Computed values

At the PBEsol, Reuss's bound, as under hydrostatic pressure level, stibnite Sb$_2$S$_3$ (space group Pnma, #62) shows a bulk modulus B of 26 GPa. When it is measured, the bulk modulus is 26.9 GPa.